We ran r²SCAN+rVV10 on C20H14O2S2 (space group No. 15) and found that its quadrupole coupling size (S) is 28.1 MHz and its highest NQR line (S) is 14.6 MHz.
We ran r²SCAN+rVV10 on Ba4PHS2 (space group No. 74) and found that its energy of formation is -1.69 eV/atom.
When Ir4Al8B (space group I41/acd) is calculated with DFT (r2SCAN), the calculated band gap with spin-orbit coupling is 0.00 eV.
When MgNi6Sn6 (space group No. 191) is calculated with DFT (r2SCAN), the calculated band gap with spin-orbit coupling is 0.00 eV.
When TiNb3C2As2 (space group No. 156) is calculated with DFT (r2SCAN), the reflectance (450 nm) is 48 %, the reflectance (550 nm) is 50 %, the reflectance (633 nm) is 55 % and the reflectance (650 nm) is 55 %.
When Mn4GeC2As (space group P-6m2) is calculated with DFT (r2SCAN), the mean Bader basin volume (Mn) is 9.1 Å³, the mean Bader basin volume (Ge) is 17.4 Å³, the mean Bader basin volume (C) is 10.0 Å³ and the mean Bader basin volume (As) is 17.5 Å³.
When Cs2NiP2 (space group No. 63) is calculated with r²SCAN+rVV10, the distance to the next valence band is 0.45 eV.
When zeta′-Au5Sn is calculated with DFT (r2SCAN), the electrons per atom (filled shells, Au 5d) is 9.7, the band centre from the Fermi level (filled shells, Au 5d) is -4.52 eV, the electrons per atom (filled shells, Sn 5s) is 1.7, the band centre from the Fermi level (filled shells, Sn 5s) is -7.37 eV, the electrons per atom (filled shells, Sn 5p) is 2.8 and the band centre from the Fermi level (filled shells, Sn 5p) is -4.44 eV.
When Y4IrAg3 (space group No. 166) is calculated with DFT (r2SCAN), the states at the Fermi level is 0.69 per eV per atom.
We ran DFT (r2SCAN) on Cu4Au4Ge (space group No. 139) and found that its permittivity at 633 nm (ε1) is -15 and its permittivity at 633 nm (ε2) is 11.
When RbHB2P2O9 (space group No. 14) is calculated with DFT (r2SCAN), the gap slope with pressure is 108 meV/GPa, the calculated gap slope with log volume is -3.96 eV, the calculated least direct gap slope with log volume is -4.00 eV and the hydrostatic bulk modulus is 36.8 GPa.
When Ca3YHf2As6 (space group No. 12) is calculated with DFT (r2SCAN), the mean interband ε2 from 800 to 2500 nm is 10.